{"compound": "oxidative addition reaction RuH₂(PF₃)₃ + H₂ → RuH₄(PF₃)₃ in the gas phase", "method": "transition-state theory with Eckart tunneling on PBE0-D3(BJ)//ωB97X-D3(BJ)", "remark": "the same calculation in ωB97M-V missed its lab check on rates; in ωB97M-V at 300 °C it's limited by collisions, so only an upper bound; overstated, as the saddle lies below the reactants; may be far slower at low pressure", "log₁₀ of the rate coefficient in cm³ molecule⁻¹ s⁻¹ at 100 °C in the high-pressure limit": -8.8, "log₁₀ of the rate coefficient in cm³ molecule⁻¹ s⁻¹ at 200 °C in the high-pressure limit": -8.8, "log₁₀ of the rate coefficient in cm³ molecule⁻¹ s⁻¹ at 300 °C in the high-pressure limit": -8.7, "log₁₀ of the rate coefficient in cm³ molecule⁻¹ s⁻¹ at 400 °C in the high-pressure limit": -8.7}
{"compound": "oxidative addition reaction PtCl₂(CO)₂ + H₂O → PtH(OH)Cl₂(CO)₂ in the gas phase", "method": "transition-state theory with Eckart tunneling on ωB97M-V//ωB97X-D3(BJ)", "remark": "this method missed its lab check on rates; may be far slower at low pressure", "log₁₀ of the rate coefficient in cm³ molecule⁻¹ s⁻¹ at 100 °C in the high-pressure limit": -50.8, "log₁₀ of the rate coefficient in cm³ molecule⁻¹ s⁻¹ at 200 °C in the high-pressure limit": -42.9, "log₁₀ of the rate coefficient in cm³ molecule⁻¹ s⁻¹ at 300 °C in the high-pressure limit": -37.8, "log₁₀ of the rate coefficient in cm³ molecule⁻¹ s⁻¹ at 400 °C in the high-pressure limit": -34.1}
{"compound": "RuCl₄ + SiH₃N(CH₃)₂ → Ru(N(CH₃)₂)Cl₃ + SiH₃Cl (ligand exchange, gas phase)", "method": "transition-state theory with Eckart tunneling on r2SCAN-D4//ωB97X-D3(BJ) (ωB97X-V for some structures)", "remark": "not checked against measurements; a ground state's spin is unsure; overstated, as the saddle lies below the reactants", "log₁₀ of the rate coefficient in cm³ molecule⁻¹ s⁻¹ at 100 °C in the high-pressure limit": -11.9, "log₁₀ of the rate coefficient in cm³ molecule⁻¹ s⁻¹ at 200 °C in the high-pressure limit": -12.8, "log₁₀ of the rate coefficient in cm³ molecule⁻¹ s⁻¹ at 300 °C in the high-pressure limit": -13.2, "log₁₀ of the rate coefficient in cm³ molecule⁻¹ s⁻¹ at 400 °C in the high-pressure limit": -13.5}
{"compound": "homogeneous gas-phase protolytic reaction between SiH(CH₃)₃ and N₂H₄ producing Si(CH₃)₃(NHNH₂) and H₂", "method": "transition-state theory with Eckart tunneling on ωB97M-V//ωB97X-D3(BJ)", "remark": "this method missed its lab check on rates", "log₁₀ of the rate coefficient in cm³ molecule⁻¹ s⁻¹ at 100 °C in the high-pressure limit": -37.0, "log₁₀ of the rate coefficient in cm³ molecule⁻¹ s⁻¹ at 200 °C in the high-pressure limit": -32.2, "log₁₀ of the rate coefficient in cm³ molecule⁻¹ s⁻¹ at 300 °C in the high-pressure limit": -29.0, "log₁₀ of the rate coefficient in cm³ molecule⁻¹ s⁻¹ at 400 °C in the high-pressure limit": -26.7}
{"compound": "gas-phase ligand exchange Si(CH3)3(N(CH3)2) + SiH3N(CH3)2 → Si(CH3)2(N(CH3)2)2 + SiH3CH3", "method": "transition-state theory with Eckart tunneling on PW6B95-D3(BJ)//ωB97X-D3(BJ)", "remark": "not checked against measurements", "log₁₀ of the rate coefficient in cm³ molecule⁻¹ s⁻¹ at 100 °C in the high-pressure limit": -46.2, "log₁₀ of the rate coefficient in cm³ molecule⁻¹ s⁻¹ at 200 °C in the high-pressure limit": -40.3, "log₁₀ of the rate coefficient in cm³ molecule⁻¹ s⁻¹ at 300 °C in the high-pressure limit": -36.3, "log₁₀ of the rate coefficient in cm³ molecule⁻¹ s⁻¹ at 400 °C in the high-pressure limit": -33.5}
{"compound": "the gas-phase reaction Si(CH3)2(N(CH3)2)2 + cyclo[CH2SiH2CH2SiH2] → Si(CH3)2(N(CH3)2)(CH2SiH2CH2SiH2N(CH3)2)", "system": "second reactant: a molecular model of a carbosilane ring of two Si; surface modeled: a low-k organosilicate", "method": "transition-state theory with Eckart tunneling on ωB97M-V//ωB97X-D3(BJ)", "remark": "not checked against measurements", "log₁₀ of the rate coefficient in cm³ molecule⁻¹ s⁻¹ at 100 °C in the high-pressure limit": -38.4, "log₁₀ of the rate coefficient in cm³ molecule⁻¹ s⁻¹ at 200 °C in the high-pressure limit": -33.9, "log₁₀ of the rate coefficient in cm³ molecule⁻¹ s⁻¹ at 300 °C in the high-pressure limit": -30.9, "log₁₀ of the rate coefficient in cm³ molecule⁻¹ s⁻¹ at 400 °C in the high-pressure limit": -28.8}
{"compound": "GeCl₄ + Zn(C₂H₅)₂ → GeCl₃CH₂CH₃ + Zn(C₂H₅)Cl (gas-phase ligand exchange)", "method": "transition-state theory with Eckart tunneling on ωB97M-V//ωB97X-D3(BJ)", "remark": "not checked against measurements", "log₁₀ of the rate coefficient in cm³ molecule⁻¹ s⁻¹ at 100 °C in the high-pressure limit": -24.6, "log₁₀ of the rate coefficient in cm³ molecule⁻¹ s⁻¹ at 200 °C in the high-pressure limit": -22.7, "log₁₀ of the rate coefficient in cm³ molecule⁻¹ s⁻¹ at 300 °C in the high-pressure limit": -21.4, "log₁₀ of the rate coefficient in cm³ molecule⁻¹ s⁻¹ at 400 °C in the high-pressure limit": -20.5}
{"compound": "gas-phase protolysis Rh(acac)(cod) + HCl → Rh(cod)Cl + Hacac", "system": "Hacac: acetylacetone (enol), acac: acetylacetonate, cod: 1,5-cyclooctadiene", "method": "transition-state theory with Eckart tunneling on ωB97M-V//ωB97X-D3(BJ)", "remark": "this method missed its lab check on rates", "log₁₀ of the rate coefficient in cm³ molecule⁻¹ s⁻¹ at 100 °C in the high-pressure limit": -16.6, "log₁₀ of the rate coefficient in cm³ molecule⁻¹ s⁻¹ at 200 °C in the high-pressure limit": -15.9, "log₁₀ of the rate coefficient in cm³ molecule⁻¹ s⁻¹ at 300 °C in the high-pressure limit": -15.5, "log₁₀ of the rate coefficient in cm³ molecule⁻¹ s⁻¹ at 400 °C in the high-pressure limit": -15.1}
{"compound": "gas-phase reaction HfCpCl3 + SiF(OH)(OSiH3)2 → Hf(OSiF(OSiH3)2)CpCl2 + HCl", "system": "second reactant: a molecular model of a silanol beside a fluoride; surface modeled: silica", "method": "transition-state theory with Eckart tunneling on ωB97M-V//ωB97X-D3(BJ)", "remark": "not checked against measurements; overstated, as the saddle lies below the reactants", "log₁₀ of the rate coefficient in cm³ molecule⁻¹ s⁻¹ at 100 °C in the high-pressure limit": -17.4, "log₁₀ of the rate coefficient in cm³ molecule⁻¹ s⁻¹ at 200 °C in the high-pressure limit": -17.5, "log₁₀ of the rate coefficient in cm³ molecule⁻¹ s⁻¹ at 300 °C in the high-pressure limit": -17.5, "log₁₀ of the rate coefficient in cm³ molecule⁻¹ s⁻¹ at 400 °C in the high-pressure limit": -17.5}
{"compound": "gas-phase reaction MoOF4 + Si(CH3)(OSiH3)3 → Mo(OSi(OSiH3)3)(CH3)F4", "system": "second reactant: a molecular model of a methyl; surface modeled: a low-k organosilicate", "method": "transition-state theory with Eckart tunneling on ωB97M-V//ωB97X-D3(BJ)", "remark": "not checked against measurements", "log₁₀ of the rate coefficient in cm³ molecule⁻¹ s⁻¹ at 100 °C in the high-pressure limit": -45.4, "log₁₀ of the rate coefficient in cm³ molecule⁻¹ s⁻¹ at 200 °C in the high-pressure limit": -39.2, "log₁₀ of the rate coefficient in cm³ molecule⁻¹ s⁻¹ at 300 °C in the high-pressure limit": -35.1, "log₁₀ of the rate coefficient in cm³ molecule⁻¹ s⁻¹ at 400 °C in the high-pressure limit": -32.2}
{"compound": "the gas-phase reaction CH3CH2OH + Si(OCH3)(OSiH3)3 → Si(OH)(OSiH3)3 + CH3CH2OCH3", "system": "second reactant: a molecular model of a methoxy group; surface modeled: silica", "method": "transition-state theory with Eckart tunneling on PBE0-D3(BJ)//ωB97X-D3(BJ)", "remark": "not checked against measurements", "log₁₀ of the rate coefficient in cm³ molecule⁻¹ s⁻¹ at 100 °C in the high-pressure limit": -53.0, "log₁₀ of the rate coefficient in cm³ molecule⁻¹ s⁻¹ at 200 °C in the high-pressure limit": -45.1, "log₁₀ of the rate coefficient in cm³ molecule⁻¹ s⁻¹ at 300 °C in the high-pressure limit": -39.9, "log₁₀ of the rate coefficient in cm³ molecule⁻¹ s⁻¹ at 400 °C in the high-pressure limit": -36.2}
{"compound": "the gas-phase protolysis Rh(cod)Cp + N2H4 → Rh(NH2NH)(cod) + CpH", "system": "cod: 1,5-cyclooctadiene", "method": "transition-state theory with Eckart tunneling on r2SCAN-D4//ωB97X-D3(BJ)", "remark": "the same calculation in ωB97M-V missed its lab check on rates", "log₁₀ of the rate coefficient in cm³ molecule⁻¹ s⁻¹ at 100 °C in the high-pressure limit": -28.6, "log₁₀ of the rate coefficient in cm³ molecule⁻¹ s⁻¹ at 200 °C in the high-pressure limit": -25.7, "log₁₀ of the rate coefficient in cm³ molecule⁻¹ s⁻¹ at 300 °C in the high-pressure limit": -23.7, "log₁₀ of the rate coefficient in cm³ molecule⁻¹ s⁻¹ at 400 °C in the high-pressure limit": -22.4}